compound & space group & case & observed & theory & remark & calculated smallest direct gap [eV] \\
\hline
Sb$_{4}$O$_{4}$TeS & Cmmm & - & - & HSE06 hybrid DFT & doubtful & 0.975 \\
SnHfS$_{2}$Se$_{2}$ & Imm2 & - & - & HSE06 hybrid DFT & - & 0.682 \\
magnesium cadmium zinc oxide (Mg$_{2}$CdZnO$_{4}$) & R-3m & external pressure of 10 GPa & - & DFT-LDA & - & 2.263 \\
Al$_{4}$MgAs$_{4}$Se & R3m & - & - & GW (G₀W₀@r2SCAN) & - & 2.842 \\
Ti$_{2}$Si$_{3}$C$_{5}$ & P3m1 & - & - & DD-r2SCANH & - & 2.032 \\
BaCO$_{3}$ & R3m & (0001)-plane biaxial strain: -0.5% & - & r2SCAN meta-GGA & - & 5.337 \\
Al2ZrO5 & Cmcm & - & - & r2SCAN+D3(BJ) & - & 5.499 \\
γ-Si$_{3}$N$_{4}$ & - & +2.4% uniaxial deformation along [001], cell otherwise fixed & unstrained Si3N4 (c (cubic), Fd-3m): band gap = 4.8 eV & M06 & - & 5.512 \\
GaAl2P3 & Imm2 & - & - & B3LYP & - & 3.273 \\
InAlPAs & P3m1 & +4.5% shear strain between [1-100] and [0001] & - & PBEsol+D3(BJ) & - & 0.781 \\
alpha-cadmium sulfate & - & at 4 GPa & - & HSE06 hybrid DFT & - & 5.846 \\
ordered Ba$_{0.5}$Sr$_{0.5}$O$_{2}$ & Cmmm & (100)-plane biaxial strain: -0.5% & - & RS-DDH & - & 5.450 \\
zirconium tin nitride (ZrSn$_{5}$N$_{8}$) & R-3m & - & - & DFT-LDA & - & 0.904 \\
Hf$_{2}$GePtS$_{8}$ & C2/m & - & - & LC-ωPBE & - & 5.942 \\
barium lanthanum zinc sulfide (BaLa$_{2}$ZnS$_{5}$) & I4/mcm & - & - & r2SCAN meta-GGA & - & 1.858 \\
TiTeSe$_{2}$S$_{2}$ & P-1 & in the HfTeSe$_{2}$S$_{2}$ lattice & - & HSE06+D3(BJ) & - & 0.606 \\